First-principles data

ωB97M-V//ωB97X-D3(BJ) run on homogeneous gas-phase protolytic reaction between Ta(OH)3F2 and H2O producing Ta(OH)4F and HF (remark: this method missed its lab check on transition metals' reaction enthalpies) finished: enthalpy of reaction at 298 K = 37.5 kJ/mol, reaction Gibbs free energy (T = 100 °C, p = 1 bar) = 43.8 kJ/mol, reaction Gibbs free energy (T = 200 °C, p = 1 bar) = 45.2 kJ/mol, reaction Gibbs free energy (T = 300 °C, p = 1 bar) = 46.5 kJ/mol, reaction Gibbs free energy (T = 400 °C, p = 1 bar) = 47.5 kJ/mol
RPBE//rev-vdW-DF2 run on elementary step SiF2I* → SiFI* + F* on the Si-terminated (210) surface of HfSi (cell with b < c < a) finished: activation energy from the adsorbed reactant = 0.30 eV
HSE06 run on C [Fd-3m], Bi on C's site next to a vacancy of C, in the lowest form on its migration path (remark: depends on the cell's size; the same calculation in r2SCAN missed its lab check) finished: lowest principal value of the elastic dipole tensor for q = -1, E_F = E_VBM (positive = expansive) = 7.2 eV, intermediate principal value of the elastic dipole tensor (positive = expansive) for charge state -1, Fermi level at the VBM = 56.7 eV, most positive principal value of the elastic dipole tensor for charge state -1, Fermi level pinned at the VBM (positive for an expansive defect) = 56.7 eV
PBE0-D3(BJ) on r2SCAN+rVV10 geometries run on non-crystalline MgAl2O4, one He atom, at one cell's lowest site, centred 2.67 Å from the nearest atom of the undisturbed glass, closest contact He to O 2.69 Å (remark: not checked against measurements; a learned potential made the glass) finished: incorporation energy E_inc (free-gas reference, negative means bound) = 0.03 eV
r2SCAN on HSE06 geometries run on aluminum nitride, S-for-N substitution (S_N), charge 0, spin 1/2, about Cs symmetry, nucleus: N with 4 Al at 1.88 to 1.89 Å, 1.89 Å from the atom with the most spin finished: ¹⁴N nuclear quadrupole coupling constant = -0.38 MHz, atomic spin population (Voronoi partitioning) = 0.037 electrons
r2SCAN+rVV10//rev-vdW-DF2 run on reaction SiH2Cl2* → SiHCl2* + H* on Si-terminated NiSi2(111) precovered with 1.7 PF3 per nm², 1.15 nm² cell (remark: the same calculation in rev-vdW-DF2 missed its lab check on clean surfaces' barriers; an adsorbed state may be short-lived) finished: activation energy from the adsorbed reactant = 0.54 eV, E_a,rev (from separately adsorbed products) = 1.64 eV
rev-vdW-DF2 run on hydroxylated m-HfO2(001) surface at a bridging OH coverage of 7.6 nm⁻², band of the antisymmetric Hf-O stretch of O bonded to three Hf (mixed with the skeletal bend at Hf bonded to three Cl and three O; the lower in wavenumber of 2 such; one mode per cell) at the reacting site before the step O-H* + O-HfCl3* → (O)2HfCl2* + HCl (earlier: HfCl4 binds at O-H and loses Cl as HCl; one surface proton had also moved), 1.1 nm² cell finished: average interatomic distance in the bonds that stretch = 2.094 Å
optB86b-vdW on r2SCAN geometries run on divanadium nitride [P-31m, #162], vacancy-mediated Ge diffusion, on V's site, paired with a vacancy of V (remark: the same calculation in r2SCAN missed its lab check) finished: activation energy of diffusion at a fixed vacancy concentration = 2.19 eV
r²SCAN run on cassiterite (tin dioxide), F–In complex (F_O–In_Sn), in its lowest form at each charge (remark: not checked against measurements) finished: V_rel (q = 0) = 4.4 Å³, slope of the defect formation energy versus biaxial strain in the (001) plane (tensile positive) for charge state 0 = -59 meV/%, formation energy change per unit tensile strain under [100] uniaxial stress, defect charge 0 = -12 meV/%
r²SCAN run on 2H-WS2 [P63/mmc], vacancy of W next to interstitial H, 2H polytype, at the measured lattice, charge -1, Cs symmetry, local vibrational mode: the highest of 3, mainly a stretch of S-H (remark: the ground state's spin is unsure) finished: harmonic frequency shift on replacing the defect's hydrogen with deuterium = -725.2 1/cm, ν(H)/ν(D) (harmonic, H → D at the defect) = 1.393, isotopic shift of the harmonic frequency on replacing ³²S with ³⁴S at one site 1.35 Å from the H atom of the defect = -2.2 1/cm
ωB97X-D3(BJ) run on transition state of the gas-phase protolysis Rh(CH2CHCHCH2)Cp + HBr → Rh(CH2CHCHCH2)Br + CpH, singlet path finished: breaking Rh–C bond length = 2.20 Å, Rh-C Mayer bond order (breaking bond) = 1.86, breaking H–Br bond length = 2.14 Å, H-Br Mayer bond order (breaking bond) = 0.28, r_Rh–Br (forming bond) = 3.63 Å, Rh–Br Mayer bond order (forming bond) = 0.11
PBE0-D3(BJ)//ωB97X-D3(BJ) run on gas-phase reaction Mo(cyclo[CH2CHCHCHCHCHCH])(CO)2 + Si(OH)(CH3)(OSiH3)2 → MoH(cyclo[CH2CHCHCHCHCHCH])(OSi(CH3)(OSiH3)2)(CO)2, second reactant: a molecular model of a silanol beside a methyl; surface modeled: a low-k organosilicate (remark: not checked against measurements) finished: ΔH‡(298 K) relative to separated reactants on the singlet surface = -13.1 kJ/mol
r2SCAN+rVV10 run on Ta(110) with 0.8 Cl/nm² on the terrace, etch step *TaCl + *Cl → TaCl2(g) (the Ta is an adatom, and takes Cl from the terrace), 1.23 nm² cell finished: r(Ta-Cl) at the TS, bond formed = 2.82 Å, ν_imag of the transition state (lower bound) = 18 1/cm
r2SCAN molecular dynamics run on SiO2, recoiling Si atom, α-quartz structure, bonded to 4 O, 180-atom cell at 0 K, kicked about 3° off [10-10], 50° from pointing at a bonded neighbour, on a line that passes 1.0 Å from the O atom 4.0 Å ahead, one trajectory after a recoil of 35.7 eV finished: recoil atom kinetic energy after 3.59 fs = 30.41 eV, recoil atom kinetic energy after 5.07 fs = 27.45 eV, recoil atom kinetic energy after 7.4 fs = 24.63 eV, recoil atom kinetic energy after 10.78 fs = 22.15 eV, recoil atom kinetic energy after 16.22 fs = 17.25 eV, recoil atom kinetic energy after 24.63 fs = 9.26 eV
r2SCAN-D4/SMD//B3LYP-D4 run on HF2⁻-induced splitting of InCl2(H2O)-NHIn(OH)2(H2O) (InN model cluster) at its In–N bond under aqueous conditions, 3 further explicit waters, etchant at 1 mol/L, a path on which the metal first binds the new group (remark: this method missed its lab check; includes the metal's uptake of water; the metal may hold too few waters; forms with a further bridge, which can be much lower, were left out) finished: G_rel of the reactant complex (RC) at 25 °C, with the infinitely separated reactants set to zero = -52.1 kJ/mol, Gibbs free energy of the first transition state (In-F bond formation) relative to the separated reactants at 25 °C = -31.2 kJ/mol, G_rel of the intermediate after coordination of a new non-water ligand to the metal and before bond cleavage (25 °C, reference: separated reactants) = -67.5 kJ/mol, ΔG_TS2 (In-N breaking + H transfer, T = 25 °C, relative to the free reactants) = -13.0 kJ/mol, relative free energy of the product complex (PC) at 25 °C, with the sum of the isolated reactants set to zero = -90.2 kJ/mol
HSE06 on r2SCAN geometries run on amorphous Ga2O3 (a-Ga2O3), O atom (bonded to 3 Ga; 3.04 Å from the defect) at interstitial H (charge +1; as a hydroxyl; nearest metals Ga at 2.3 Å, Ga at 2.4 Å, Ga at 2.7 Å, Ga at 2.7 Å and Ga at 3.0 Å) (remark: such values missed their lab check; a learned potential made the glass) finished: ¹⁷O quadrupolar coupling constant C_Q = 3.39 MHz
HSE06 run on 4H-silicon carbide [P6_3mc, #186], Cl–vacancy complex (Cl_C–v_Si), in its lowest form at each charge (remark: the spin is unsure; not checked against measurements) finished: relaxation volume in charge state +1 with the Fermi level at the valence band maximum = 7.5 Å³, relaxation volume (charge state +1, electron reservoir at the CBM) = 7.9 Å³, dE_f/dε_∥ ((001) biaxial strain, tension positive, charge state +1, E_F = E_VBM) = -224 meV/%, dE_f/dε for uniaxial stress ∥ [100] (ε > 0 in tension, q = +1, E_F = E_VBM, min. over orientations) = -103 meV/%, strain coefficient of the formation energy (tension positive) for uniaxial loading along [100] with free lateral relaxation, most positive over orientations, charge +1, Fermi level at E_V = -81 meV/%
HSE06 on r2SCAN geometries run on amorphous phase of In-Ga-Zn-O with 2:1:2 cation stoichiometry, Ga atom (bonded to 4 O; 3.25 Å from the defect) at an O vacancy (charge +2; the missing O was bonded to 1 In, 1 Ga and 1 Zn; nearest metals Ga at 1.9 Å, Zn at 2.0 Å, In at 2.6 Å, Ga at 3.3 Å and Ga at 3.3 Å) (remark: such values missed their lab check; a learned potential made the glass; includes a lasting rearrangement of the glass) finished: nuclear quadrupole coupling constant C_Q of ⁷¹Ga = 17.8 MHz
PBEsol on HSE06 geometries run on gallium phosphide, Mg–vacancy complex (Mg_Ga–v_P), charge -3, spin 1/2, about Cs symmetry, nucleus: P with 4 Ga at 2.35 to 2.51 Å, 2.51 Å from the atom with the most spin, mean of 2 alike finished: atomic spin population (Voronoi partitioning) = 0.079 electrons
r2SCAN with HSE06 band edges run on Ga3AlP4 [P-43m, #215], Mn-for-Ga substitution (Mn_Ga), an ordered alloy (remark: less sure for a partly filled d or f shell; this method missed its lab check) finished: (0/+1) thermodynamic transition level above the valence band edge = 0.24 eV, (0/+1) thermodynamic transition level below the conduction band edge = 2.04 eV, (−1/0) thermodynamic transition level above the valence band edge = 0.67 eV, (−1/0) thermodynamic transition level below the conduction band edge = 1.61 eV
rev-vdW-DF2 run on reaction Ru(Me-amd)2(CO)2* → Ru(Me-amd)2(CO)* + CO* on Ru(10-15) precovered with 5.9 NH per nm², 1.69 nm² cell, Me-amd: N,N'-dimethylacetamidinate (remark: this method missed its lab check on clean surfaces' barriers; the layer rearranges into a higher form than its reference, and a lower one may exist; the search may have missed a lower arrangement of the layer; any barrier to entering the layer is left out) finished: energy of the activated complex relative to the reactant in the gas phase = -2.55 eV
optB88-vdW//rev-vdW-DF2 run on reaction Rh(acac)(cod)* → Rh(cyclo[CCH2CH2CHCHCH2CH2CH])(acac)* + H* on Rh(211), acac: acetylacetonate, cod: 1,5-cyclooctadiene (remark: the same calculation in rev-vdW-DF2 missed its lab check) finished: energy of the activated complex relative to the reactant in the gas phase = -3.19 eV
LDA run on antipolar o-Hf0.5Zr0.5O2 (Pbca) with Sn substituted at 6.25% of the cation sites, clamped to the polar phase's (111) plane at 0% biaxial strain, in its own lowest orientation, one quasi-random Hf15Zr15Sn2O64 cell (remark: not checked against measurements) finished: shortest cell edge in the pseudocubic setting = 4.978 Å, intermediate pseudocubic lattice parameter = 5.018 Å, longest pseudocubic lattice parameter = 5.196 Å
r2SCAN on HSE06 geometries run on α-alumina [R-3c, #167], Ru-for-Al substitution (Ru_Al), charge 0, spin 1/2, about C3 symmetry, nucleus: O with 4 Al at 1.84 to 1.98 Å, 3.84 Å from the atom with the most spin, mean of 3 alike (remark: in a test radical the isotropic part was over 25% off the all-electron value) finished: ¹⁷O hyperfine coupling (A_xx + A_yy + A_zz)/3 = -1.45 MHz, ¹⁷O anisotropic hfi parameter (A∥ − a)/2 = -0.45 MHz
HSE06 run on A-type lanthanum oxide, Al–Sr complex (Al_La–Sr_La), charge 0, spin 1/2, about C1 symmetry, nucleus: O with 5 La at 2.63 to 2.79 Å and 3 O at 2.74 to 2.98 Å, with the most spin (remark: a lower, rearranged state exists) finished: oxygen-17 hyperfine interaction tensor eigenvalue closest to zero = 74.2 MHz, ¹⁷O HFC principal value A_ii (second largest in magnitude) = 75.0 MHz, ¹⁷O principal hyperfine coupling constant (largest in magnitude) = -287 MHz, core contribution to the ¹⁷O Fermi contact term = 104 MHz
HSE06 on r2SCAN geometries run on amorphous phase of In-Ga-Zn-O with 2:3:1 cation stoichiometry, In atom (neighbours O at 2.12, 2.14, 2.15, 2.19, 2.29 and 2.45 Å; nearest metal Ga at 3.16 Å; 2.88 Å from the defect) at interstitial H (charge +1; as a hydroxyl; nearest metals Ga at 2.5 Å, Zn at 2.6 Å, Zn at 2.8 Å, In at 2.9 Å and In at 2.9 Å) (remark: such values missed their lab check, which had only other elements; a learned potential made the glass) finished: C_Q(¹¹⁵In) = -185 MHz, η_Q = 0.78
PBEsol run on nickel at the coincidence-lattice interface of ruthenium (0001) with the nitrogen-terminated (111) face of TiN, one solute atom per 1.01 nm², matched at 16:13 surface cells, rotated by 13.9°, TiN strained by 0.3% and 0.3% (remark: the same calculation in r2SCAN missed its lab check; an idealized interface, with no sites tried inside the TiN) finished: Δ(2γ_int) per solute atom in the Rice-Wang model, solute on the Ru fracture surface (negative = embrittling) = 0.09 eV
PBEsol on HSE06 geometries run on silicon, Ga–Te complex (Ga_Si–Te_Si), charge 0, spin 1/2, about C3v symmetry, nucleus: Si with 4 Si at 2.35 to 2.36 Å, 5.77 Å from the atom with the most spin, mean of 3 alike (remark: the cell is far too small for this state; sensitive to the k-mesh) finished: atomic spin population (Voronoi partitioning) = 0.004 electrons
PBEsol + non-self-consistent spin-orbit coupling on rescaled r2SCAN geometries run on W [Im-3m], free-standing 1.12 nm thick (110) film, 5 atomic layers, with 7 H atoms/nm² adsorbed in an ordered layer on the top face, 300 K, current along [1-1-1] (remark: not checked against measurements) finished: ballistic conductance per unit width at E − E_F = -0.2 eV = 12.6 G₀/nm, ballistic conductance per unit width at E − E_F = -0.1 eV = 13.0 G₀/nm, ballistic conductance per unit width at E − E_F = +0.1 eV = 14.9 G₀/nm, ballistic conductance per unit width at E − E_F = +0.2 eV = 15.3 G₀/nm
HSE06 on r2SCAN geometries run on amorphous phase of In-Ga-Zn-O with 1:4:1 cation stoichiometry, Ga atom (bonded to 4 O at 1.83 to 1.87 Å) (the 2nd highest in coupling of 3 such), defect-free, quenched sample 6 (remark: such values missed their lab check; a learned potential made the glass) finished: nuclear quadrupole coupling constant C_Q of ⁷¹Ga = -15.7 MHz
ωB97M-V/SMD//B3LYP-D4 run on the first intermediate in the aqueous cleavage of the Si-Si bond of SiF3-SiH2SiH3 (a cluster model of silicon) by HF2⁻, 3 further explicit waters, etchant at 1 mol/L, associative path; at this point: adduct finished: Wiberg bond order between the central Si and the leaving Si = 0.88, IAO atomic charge at the Si centre = 1.70 e, IAO charge on the leaving Si = 0.09 e
RPBE//r2SCAN+rVV10 run on Cl-adsorbed Au(100) (θ = 0.7 Cl/nm², initially adsorbate-free surface), removal of one surface atom as Au(g), 1.34 nm² cell (remark: not checked against measurements; an upper bound) finished: E_rem, lowest value among the sites found, any ligands sourced from the surface = 2.81 eV